Calculated properties

Crystal; Case; Theory; Mean bond length d_Mg–Si from the defect Mg to its 3 nearest Si atoms (64-atom host supercell, 1×1×1 k-mesh) [Å]
Si; Mg_Si defect, charge -1, C3v but nearly Td symmetry; PBEsol at r²SCAN's lattice; 2.500